Calculated properties

Task: estimate the r²SCAN result for NiCo2S4 (I41/amd).
Answer: mean density of states in a window of roughly ±0.4 eV centred on E$_F$ 0.526 states/eV per atom